DFT results

BaPbAsBr (space group Pmm2) by GW (G₀W₀@PBE) → calculated minimum vertical band gap 1.883 eV
ScIn$_{2}$BN$_{4}$ (space group P3m1) by DFT (PBEsol) → harmonic average of the effective mass of holes over crystal directions 0.417 mₑ
Nb$_{2}$MoVO$_{8}$ (space group Pm), -1% uniaxial deformation along [100] by DFT (PBEsol) → DOS near E$_{F}$ (about ±0.4 eV) 0.523 states/eV per atom, spin polarization near E$_{F}$ 17.94 %, maximum spin magnetic moment on a single atom 1.359 Bohr magnetons, elastic strain energy 0.541 meV atom⁻¹, uniaxial normal stress (compression negative) -1.386 GPa
SnGeSi4O12 (space group C2) by B3LYP → calculated bandgap energy 5.93 eV
Sr$_{2}$GaVO$_{6}$ (space group P4/mmm) by DFT (PBE) → calculated bandgap energy 0.00 eV
Mg2TiO4 (space group P-3m1) by DFT (PBEsol) → formation enthalpy -2.85 eV atom⁻¹; vs experiment: Mg2TiO4 (Fd-3m): formation enthalpy -2164 kJ/mol (298 K)
GeSi$_{5}$N$_{8}$ (space group Pm), uniaxial [010] strain of +2%, laterally clamped by HSE06@PBE → calculated bandgap energy 5.10 eV
tetragonal barium titanium oxide (space group P4mm), (100)-plane biaxial strain: -1% by WC → calculated bandgap energy 1.77 eV; vs experiment: unstrained BaTiO3 (tetragonal, P4mm): band gap 3.3 eV
PbCaHfSnO$_{6}$ (space group F$\bar{4}$3m) by HSE06 hybrid DFT → calculated minimum vertical band gap 4.862 eV
GaAl$_{2}$B$_{3}$N$_{6}$ (space group Cm) by DFT (PBE) (remark: doubtful: it includes the strain energy of another functional's geometry) → formation enthalpy -0.72 eV atom⁻¹
TiTaNb5Ru7 (space group Amm2) by DFT (PBE) → longest Ru bond length in the first coordination shell 3.125 Å
2H-SnS2 (space group P-3m1), -2.4% biaxial strain in the (0001) plane by SevenNet-0+D3(BJ) (machine-learned potential) → average volume per atom 22.0 Å³ per atom